{"compound": "4H-SiC", "system": "missing carbon atom complexed with magnesium at the silicon position (V_C–Mg_Si), on the hexagonal site of C and the quasi-cubic site of Si, net spin 0 μB at charge 0 and 1 μB at charge -1", "method": "r²SCAN + one-dimensional multiphonon theory with HSE06 coupling", "remark": "other routes probably dominate; such values missed their lab check badly, and real capture can be far faster", "direct MPE hole capture cross section at 300 K (initial charge -1) [cm²]": 2.7e-22}
{"compound": "monoclinic HfO2", "space_group": "P21/c", "system": "Nb on Hf's site next to a vacancy of O, on the O site with 4 Hf neighbours at a mean 2.20 Å, net spin 1 μB at charge -2 and 2 μB at charge -3, in a metastable form at charge -3", "method": "r²SCAN + one-dimensional multiphonon theory with HSE06 coupling", "remark": "one charge would lose its carrier to a band; such values missed their lab check badly, and real capture can be far faster", "direct multiphonon electron capture cross-section at 300 K, charge state -2 [cm²]": 1.1e-23}
{"compound": "beta-Si3N4", "space_group": "#176", "system": "arsenic at the silicon position (As_Si), net spin 1 μB at charge 0 and 0 μB at charge -1, in a metastable form at charge -1", "method": "HSE06 + one-dimensional multiphonon theory", "remark": "one charge is never the lowest (negative U); one vibration describes it poorly; depends on where the coupling is taken; such values missed their lab check badly, and real capture can be far faster", "direct multiphonon electron capture cross-section at 300 K, charge state 0 [cm²]": 1.6e-16, "direct multiphonon electron capture cross-section at 150 K, charge state 0 [cm²]": 1.6e-16, "direct multiphonon electron capture cross-section at 450 K, charge state 0 [cm²]": 2.2e-16, "direct multiphonon rate coefficient for electron capture at T = 300 K into the defect with initial charge q = 0 [cm³/s]": 2.3e-09, "thermal activation energy of σ_n near 300 K, electron capture at q = 0 [eV]": 0.01}
{"compound": "diamond cubic Si", "space_group": "Fd-3m", "system": "Ge on Si's site next to a vacancy of Si, net spin 0 μB at charge +2 and 1 μB at charge +1", "method": "DD-r²SCAN + one-dimensional multiphonon theory with HSE06 coupling", "remark": "such values missed their lab check badly, and real capture can be far faster", "direct MPE hole capture cross section at 300 K (initial charge +1) [cm²]": 5.3e-17}
{"compound": "GaN", "system": "missing gallium atom complexed with scandium at the gallium position (V_Ga–Sc_Ga), net spin 2 μB at charge -1 and 1 μB at charge -2", "method": "DD-r²SCAN + one-dimensional multiphonon theory with HSE06 coupling", "remark": "from an extrapolated curve; other routes probably dominate; such values missed their lab check badly, and real capture can be far faster", "direct MPE hole capture cross section at 300 K (initial charge -2) [cm²]": 2.3e-21}
{"compound": "InGaZnO4", "space_group": "#10", "system": "missing oxygen atom complexed with a missing gallium atom (V_O–V_Ga), with its cations ordered, on the O site with 2 Ga + 2 Zn neighbours at a mean 1.99 Å, net spin 1 μB at charge 0 and 0 μB at charge -1", "method": "HISS + one-dimensional multiphonon theory with HSE06 coupling", "remark": "such values missed their lab check badly, and real capture can be far faster", "direct multiphonon electron capture cross-section at 300 K, charge state 0 [cm²]": 9.4e-19}